Formula	Space group	Case	Method	Result	experiment
trigonal Nb2In7N	P-3m1	-	r²SCAN	density 7.64 g/cm³; energy above competing phases 64 meV/atom; cohesive energy 3.70 eV/atom; states at Fermi level 0.43 per eV per atom	-
hexagonal Sc4ZrP5(0001) surface	P63/mmc	-	r²SCAN	surface energy 1.8 J/m2	-
anti-ThCr2Si2-type La2BiO2	-	wavelength: 633, thickness: 10	PBEsol	redness a* -2; yellowness b* -17; chroma C* 17; share of sunlight that a flat surface absorbs 54 %; transmittance of daylight through a film 10 nm thick 81 %; width of the hyperbolic range of photon energy 1.49 eV	-
tetragonal PdAl2O4	I-42d	-	r²SCAN	bulk modulus 127 GPa	-
Mg8Ti3TaCO7N4	P3m1	-	r²SCAN	density 5.05 g/cm³; energy above competing phases 30 meV/atom; cohesive energy 5.79 eV/atom; states at Fermi level 0.13 per eV per atom	-
tetragonal AlTaO4	I41md	-	Meep, on r²SCAN with the gap of HSE06	wire-grid extinction ratio at 193 nm 35.8 dB; wire-grid transmittance at 193 nm 21 %	-
3R-WS2	R3m	-	r²SCAN+D4	bulk modulus 57 GPa	WS2 (P63/mmc): bulk modulus 61 GPa
MnGeO4	Pmn21	-	r²SCAN	bulk modulus 253 GPa	-